Computed values

We ran DFT-r2SCAN on SrYIn in I4/mmm, no. 139 and found that its Sr 4d projected DOS at the Fermi level (states/eV per Sr atom) is 0.097, its Y 4d projected DOS at the Fermi level (states/eV per Y atom) is 0.31, its In 5s projected DOS at the Fermi level (states/eV per In atom) is 0.006 and its In 5p projected DOS at the Fermi level (states/eV per In atom) is 0.20.